Computed values

Task: estimate the DFT (PBEsol) result for O substituting for S (next to 6 W) in TiWCS (space group P-6m2) (1 in 8).
Answer: N(E) within ~0.4 eV of E$_F$ 0.431 states/eV per atom

Task: estimate the DFT (r2SCAN) result for a neutral O vacancy (V$_\text{O}$) (site 4 of 4) in Pb$_2$HfBa$_3$O$_9$ (space group P4/mmm, #123) (30-atom host supercell).
Answer: average outward displacement of the defect's nearest neighbors 0.151 Å and maximum atomic displacement in the host lattice 0.583 Å

Task: estimate the DFT (LDA) result for a 2D form of indium(III) bromide (InBr$_3$) (space group C2/m, #12) (2 ML).
Answer: conduction band minimum below the vacuum level 4.4 eV

Q: What does DFT (PBEsol) give for ScGaO3 (space group C2/m)?
A: The lowest zone-center optical phonon frequency (negative if imaginary) is 88.54 1/cm, the orientationally averaged electronic relative permittivity ε$_r$,∞ is 4.179 and the long-wavelength index of refraction (isotropic average) is 2.044.

Task: estimate the DFT (PBEsol) result for a (10$\bar{1}$0) slab of AlGaInAs$_3$ (space group P6$_3$mc, #186) (7.1-Å-thick slab).
Answer: ionization potential (IP) 4.9 eV

Task: estimate the r2SCAN+D3(BJ) result for a sheet of Bi2Sb2SeTe5 (space group Pm) (1 layer).
Answer: cleaving energy 0.3 J/m2

Task: estimate the PET-OMat-S (machine-learned potential) result for Te substituting for Se in PbSe (space group Cmcm) (1 in 12) (remark: doubtful: it includes the strain energy of another functional's geometry).
Answer: substitution energy E$_{sub}$ 0.4 eV

Task: estimate the r2SCAN+D3(BJ) result for a 2D form of ZrYCl$_2$ (space group R3m, #160) (1 monolayer).
Answer: N(E) within ~0.2 eV of E$_F$ 0.780 states/eV per atom

Q: What does DFT (PBE) give for ScYCaTe$_2$Se$_2$ (space group P2/m, #10) (remark: doubtful: it includes the strain energy of another functional's geometry)?
A: The excess enthalpy over a mechanical mixture of P2/m CaY$_2$Te$_2$Se$_2$ and P2/m CaSc$_2$Te$_2$Se$_2$ is 10.37 meV per atom.

Task: estimate the DFT (r2SCAN) result for a (010) slab of InSn (space group C2/m, #12) (11.8-Å-thick slab).
Answer: surface energy per unit area 0.3 J/m2

Task: estimate the PBE+D3(BJ) result for a sheet of Pt2Se3Te (space group P3m1) (1 layer).
Answer: cleaving energy 0.8 J/m2

Task: estimate the MACE-MPA-0 (machine-learned potential) result for the (010) surface of GaAlAs2 (space group Cm) (6.0 Å film).
Answer: surface energy per unit area 0.6 J/m2

Q: What does DFT (PBEsol) give for a (010) slab of SnGe$_3$Te$_4$ (space group Cm, #8) (10.6-Å-thick slab)?
A: The conduction band minimum below the vacuum level is 4.2 eV.

Task: estimate the DFT (PBE) result for Ge substituting for Si (site 2 of 4) in TiPt3Si4 (space group Pm) (1 in 16).
Answer: N(E) within ~0.4 eV of E$_F$ 0.505 states/eV per atom

Q: What does DFT (r2SCAN) give for a (110) slab of MoW$_2$ (space group Cmme, #67) (6.4-Å-thick slab) (remark: doubtful: it includes the strain energy of another functional's geometry)?
A: The surface energy per unit area is 3.7 J/m2.

Q: What does PET-OMAD-S (machine-learned potential) give for the (11-20) surface of InAlAsSb (space group R3m) (7.8 Å film)?
A: The surface energy per unit area is 0.4 J/m2.